Computed values

crystal; symmetry; system; functional; remark; result
N2O on Ru(0001) with 1.3 DMBD nm⁻² preadsorbed; -; 1.59 nm² cell, dmbd: 2,3-dimethylbutadiene; optB88-vdW//rev-vdW-DF2; the same calculation in rev-vdW-DF2 missed its lab check on clean surfaces; E_ads (negative if bound) -1.28 eV
reaction Ir(C2H4)2(acac)* + O* → Ir(CH3C(O)CHC(CH2)O)(C2H4)2* + OH* on Ir(100); -; acac: acetylacetonate; r²SCAN+rVV10//rev-vdW-DF2; the same calculation in rev-vdW-DF2 missed its lab check; activation barrier with respect to the separately adsorbed reactants 0.61 eV
Si(110), with one H on each top Si atom; -; "etch step (*Si)(*SiH)SiCl2 + Cl(g) → (*SiH)SiCl3 + *Si• (Cl• breaking the Si-Si back bond; once the site has reacted with 1 HCl), 1.25 nm² cell"; RPBE//r²SCAN+rVV10; "not checked against measurements; other bonds change too; without the halogen atom's spin-orbit coupling"; reaction energy from the separated reactants to the product -3.14 eV
interfacial Pd at coincident Mo(110)/Ru(0001); -; 1 solute per 1.05 nm², 15:16 surface unit cell match, twist angle 24.7°, Ru strain 3% and 0.9%; PBEsol; "not checked against measurements; an idealized interface, with no sites tried inside the Ru"; impurity segregation energy from substitutional solution in bulk molybdenum, energetically most favourable site (negative if bound) -0.69 eV
two α-In2Se3-type In2Te3 layers, the upper one fourfold side down and the lower one fourfold side up, sliding from AcBbA BcCaB to AcBbA CaAbC stacking; -; stacking sequence read from the bottom up, capital letters denote anions; LDA; "not checked against measurements; a layer's own planes slip at some shifts, so it may keep its form only by symmetry"; "lattice parameter fixed to that of the isolated monolayer 4.264 Å; change in the potential step ΔV = V(vacuum above) − V(vacuum below) 103.7 mV; switchable P_2D (half the absolute change in vertical dipole per area) 0.459 pC/m; maximum interfacial shear stress between the sliding layers 384 MPa"
initially bare MgO(100), with O replaced by 2 F at 8.5 per nm²; -; recoil ejection of MgF from the surface, kick along the outward normal to the group MgF as a whole with ligands that it shared with its neighbours, which has 3 Mg-F, 1 Mg-O and 1 F-Mg bonds to the surface and whose Mg is outermost, 1.41 nm² cell at 0 K, one trajectory after a recoil of 9.7 eV, the departing fragment being the kicked atoms with any ligands that hung on them, less any that have broken away; r²SCAN molecular dynamics; -; "rise of the leaving fragment at t = 8.3 fs 0.53 Å; rise of the leaving fragment at t = 17.18 fs 1.05 Å; rise of the leaving fragment at t = 26.19 fs 1.51 Å; rise of the leaving fragment at t = 37.92 fs 2.01 Å; rise of the leaving fragment at t = 53.57 fs 2.53 Å; rise of the leaving fragment at t = 74.62 fs 3.03 Å"
Si vacancy near the SiO2/4H-SiC(1-100) interface; -; 3.8 Å into the 4H-SiC from interface 2, at a site bonded to 4 C, Fermi level at the VBM of 4H-SiC, against Si; HSE06; "one site in one model; not checked against measurements"; "formation energy of the -1 charge state 9.55 eV; formation energy of the -2 charge state 11.97 eV; formation energy of the -3 charge state 14.84 eV; formation energy of the -4 charge state 18.17 eV"
quartz (SiO2); P3_221, trigonal; Ge_Si-Na_i complex, spin state with total moment 1 μB for defect charge 0 and 0 μB for defect charge -1, metastable form of the defect at charge 0; DD-r²SCAN; "it has rearranged away from the named sites; one charge is never the lowest (negative U)"; "ΔQ (0/-1) 3.12 amu^½ Å; largest atomic displacement between the 0 and -1 charge states 0.20 Å"
cubic Y2O3; Ia-3, cubic; Zn_Y center, charge -2, spin 1/2, on the Y site with 6 O at a mean 2.28 Å, about C1 symmetry, nucleus: Y with 6 O at 2.29 to 2.32 Å, 3.12 Å from the atom with the most spin; PBEsol on HSE06 geometries; "this charge is never the stable one; the isotropic part lacks core polarization"; "isotropic hyperfine constant a of yttrium-89 -30.0 MHz; ⁸⁹Y dipolar hyperfine coupling constant T (A∥ = A_iso + 2T) -1.39 MHz"
4H-SiC; P63mc; Ru on C's site, 4H polytype, quasi-cubic (k) C site, neutral, 1e20 defects/cm³, averaged over directions; HSE06 (partly with r²SCAN force constants) + T-matrix and Boltzmann transport; "the same calculation in r2SCAN missed its lab check; from a small supercell, whose images affect the defect strongly; rough, as it relaxed to another structure than r2SCAN's; that move may be an artifact of one k-point"; "κ_lat at 300 K with the defects modeled as pure mass disorder 176 W m-1 K-1; lattice thermal conductivity at 300 K with defect scattering from force-constant changes only 235 W m-1 K-1"
gaseous SnCl3(NC4H8); -; name: trichloro(pyrrolidino)tin; binary-encounter-Bethe (BEB) theory on G0W0 levels//ωB97X-D3(BJ); not checked against measurements; "total cross section for ionization by electron impact at 70 eV 26.4 Å²; total cross section for ionization by electron impact at 100 eV 25.4 Å²; total cross section for ionization by electron impact at 200 eV 19.7 Å²; total cross section for ionization by electron impact at 500 eV 11.3 Å²; total cross section for ionization by electron impact at 1000 eV 6.82 Å²"
Mo; Im-3m, cubic; Ir on Mo's site at the 1/2⟨111⟩ 71° mixed dislocation, 1/2⟨111⟩(110) slip system, dislocation line along ⟨111⟩, one defect every 8.1 Å along the dislocation; RPBE on PBEsol geometries; the same calculation in r2SCAN missed its lab check in other metals; defect–dislocation binding energy, positive for attraction 0.83 eV
the reaction SiH2I2* → SiHI2* + H* on Co/Si-terminated CoSi(100) precovered with 8.5 Cl per nm²; -; 1.17 nm² cell; rev-vdW-DF2; "this method missed its lab check on clean surfaces' barriers; the surface itself rearranges; it may split as it lands; the layer rearranges into a higher form than its reference, and a lower one may exist"; energy barrier for the surface reaction from the adsorbed initial state 1.70 eV
CuCl2(001); -; reaction Cu(SMe2)2* + 2 Cl* → Cu vacancy + CuCl2(SMe2)2(g) at a top Cu atom (originally bonded to 4 Cl), 1.67 nm² cell; rev-vdW-DF2//r²SCAN+rVV10; "not checked against measurements; a lower magnetic state may exist; a state may be metastable; its electronic state is in doubt"; desorption energy of the volatile etch product 1.85 eV
amorphous indium gallium oxide with an atomic In:Ga ratio of 1:5; -; "O atom (bonded to 2 Ga; 3.11 Å from the defect) at interstitial H (charge -1; as a hydroxyl; nearest metals Ga at 2.6 Å, In at 2.7 Å, Ga at 2.8 Å, Ga at 3.1 Å and Ga at 3.2 Å)"; LAK on r²SCAN geometries; "such values missed their lab check; a learned potential made the glass; metals trap two of the electrons, and in HSE06 such forms are almost never as stable as charge +1; includes a lasting rearrangement of the glass"; nuclear quadrupole coupling constant C_Q of ¹⁷O -6.88 MHz
HfO2(-111) (monoclinic, clean surface); -; "Cl atom (in Cl3Si; bonded to Si, and to Hf of the surface; Cl-Si 2.22 Å, Cl-surface Hf 2.67 Å) of the adsorbed product of the step SiCl3* → SiCl2* + Cl* (earlier: Si2Cl6 dissociates at its bond to SiCl3; SiCl3 = trichlorosilyl), coverage 0.76 × 10¹⁴ cm⁻²"; HSE06 ΔSCF on r²SCAN+rVV10 geometries; "its lab check passed, but had no case like this; the product may have lower forms"; EB(Cl 2p3/2) (adsorbate-free surface E_vac = 0, calibrated to one experimental line) 204.69 eV
AlCl2(H2O)–OAl(OH)2(H2O) + H2O (aqueous Al–O cleavage, Al2O3 cluster model); -; hydrolytic cleavage in neat water with 3 additional explicit waters; r²SCAN-D4/SMD//B3LYP-D4; "this method missed its lab check; the change with temperature is unreliable; the metal has fewer neighbors than in many solids, so may react far more easily than its film; the metal may hold too few waters; ωB97M-V's barriers on metals are below measured ones; forms with a further bridge, which can be much lower, were left out"; "log10 of the Eyring rate constant per bond (s⁻¹) in pure water at 80 °C 5.9; log10 of the Eyring rate constant per bond (s⁻¹) in pure water at 160 °C 7.2"
cluster of 2 Bi atoms on adsorbate-free Ge(100) in the p(2×2) buckled-dimer reconstruction; -; lowest-energy 2D structure, lying flat; r²SCAN+rVV10; -; "shortest Bi-Bi internuclear distance in the cluster 3.01 Å; nearest-neighbor distance to a surface Ge atom 2.76 Å; cluster net charge from Bader analysis 0.24 e; sum of the Hirshfeld spin moments of the cluster atoms 0.0 μ_B; adhesion energy relative to the free cluster frozen in its supported geometry (positive = bound) 4.11 eV"
ZnGaInO4; P2/m, monoclinic; W_In-Zn_Ga complex, cation-ordered structure, In site coordinated by 6 O, average distance 2.19 Å, total magnetic moment 1 μB for q = +1 and 2 μB for q = 0, metastable configuration for q = +1; HISS + one-dimensional multiphonon theory with HSE06 coupling; "other routes probably dominate; such values missed their lab check badly, and real capture can be far faster"; σn (direct multiphonon, 300 K, q = +1) 5.9e-15 cm²
amorphous In-Ga-Zn-O (In:Ga:Zn = 10:1:1); -; "O atom (of a hydroxyl; neighbours Zn at 1.99 Å (which has 5 O), In at 2.25 Å (6 O), In at 2.33 Å (5 O); H at 0.988 Å; 0.99 Å from the defect) at interstitial H (charge +1; as a hydroxyl; nearest metals Zn at 2.5 Å, In at 2.8 Å, In at 2.9 Å, In at 2.9 Å and In at 3.0 Å)"; r²SCAN with a full core hole; "such values missed their lab check; a learned potential made the glass"; "change in oxygen K-edge X-ray absorption onset energy from that of the same atom without the defect 2.08 eV; defect-induced shift of the same atom's O K-edge absorption centroid 1.11 eV"
amorphous In-Ga-Zn-O (In:Ga:Zn = 3:1:2); -; "O atom (bonded to 2 Ga and 2 Zn; 3.37 Å from the defect) at an O vacancy (charge +2; the missing O was bonded to 2 In, 1 Ga and 1 Zn; nearest metals In at 1.9 Å, Ga at 2.0 Å, In at 2.6 Å, In at 2.9 Å and Zn at 3.2 Å)"; r²SCAN; "such values missed their lab check; a learned potential made the glass; includes a lasting rearrangement of the glass"; "nuclear quadrupole coupling constant C_Q of ¹⁷O -3.23 MHz; asymmetry parameter η of the electric field gradient tensor 0.30"
otherwise clean (110)-oriented AlSb surface; -; reaction C2H5* + H* → C2H6(g) (recombinative desorption) at two top atoms that face each other across a trough (Al-C2H5 and Sb-H), cell cross-section 1.61 nm² parallel to the surface; ωB97M-V//r²SCAN+rVV10; not checked against measurements; "overall reaction energy, products separated -0.46 eV; ΔEr to the adsorbed product state, prior to desorption -0.80 eV; ΔE_des of the gaseous product 0.34 eV"
bare (101)-oriented anatase TiO2 substrate; -; ordered monolayer of the phosphonic acid C6H6F9O3P (R-PO(OH)2 → RPO3H* + H*, R = 1H,1H,2H,2H-perfluorohexyl, H* on a surface anion), 1-molecule cell, 2.58 molecules/nm²; r²SCAN+rVV10 on rev-vdW-DF2 geometries; "this kind of calculation missed its lab check; such changes were mostly too negative"; work function change upon coating (vacuum level shift, no band bending) 0.01 eV
zinc-blende InP; -; S_P-v_In complex, q = 0, S = 1, approx. Cs point group; r²SCAN on HSE06 geometries; the ground state is unsure; "spin population summed over all In atoms 0.07 electrons; spin population summed over all P atoms 1.92 electrons; spin population summed over all S atoms 0.01 electrons"